Compound & Space group & System & Method & Softest optical mode frequency at q = 0 (negative if unstable) [cm⁻¹] \\
\hline
Al4YSr & F-43m & +1% biaxial strain in the (110) plane, other dimensions held & DFT (r2SCAN) & 137.1 \\
ordered SrTe0.2Se0.8 & I4/mmm & at 1 GPa & hybrid DFT (HSE06) & 38.49 \\